DFT results

Al4 Ga3 P7 (I-4m2)
functional: LC-ωPBE
theoretical band gap: 6.51 eV

C4 Hf3 Ta1 (P4/mmm)
functional: WC
density of states within about 0.2 eV of the Fermi level: 0.193 states/eV per atom

F1 O1 P1 (P1)
functional: rVV10
density: 2.309 g/cm³
mean distance to the nearest neighbour: 1.635 Å
mean distance from P to its 3 nearest neighbours: 1.656 Å

Nb1 O10 P2 Sb1 (P4mm)
functional: PET-MAD-S 1.6 (machine-learned potential)
volume: 11.7 Å³ per atom

Ag1 Al1 Hg2 Se4 (I-42m)
functional: DFT (LDA)
remark: without LO-TO splitting
highest zone-center phonon frequency: 353 cm⁻¹

TiSi4C5 (I-4)
functional: MS0
remark: doubtful
hole mass (harmonic mean over directions): 1.244 m_e

Ca2 S1 Se4 Zn3 (R3m)
functional: r2SCAN+D3(BJ)
mean electron effective mass: 0.19 electron masses

LaZnAl (P-6m2)
functional: DFT-PBEsol
formation energy: -0.38 eV per atom

NdRuSi3 (I4mm)
functional: SevenNet-0 (machine-learned potential)
lowest optical phonon at the zone centre (negative if imaginary): 62.81 cm⁻¹

Cu2 In1 O16 Sc1 W4 (C2)
functional: DFT-r2SCAN
formation energy: -2.22 eV per atom

K2 Li2 O4 Th1 (C2/m), -2.25% biaxial strain parallel to (001), zero out-of-plane strain
functional: DFT-r2SCAN
static dielectric constant: 9.5

Ca1 O8 Sc4 Sr1 (F-43m)
functional: DFT-HSE06
theoretical band gap: 5.43 eV